Calculated properties

| Formula | Case | Theory | Remark | Length of the new B-N bond in the product [Å] |
|---|---|---|---|---|
| H-precovered GaN(0001), reaction site excepted | reaction B(C2H5)3(g) + NH2* → NH(B(C2H5)2)* + C2H6(g) (exchange with a surface group; the two bonds swap partners) at a surface Ga atom, θ_H = 0.75 ML, neighbouring Ga site occupied by H, cell area 1.05 nm² | r2SCAN+rVV10 | the surface rearranged as it relaxed | 1.42 |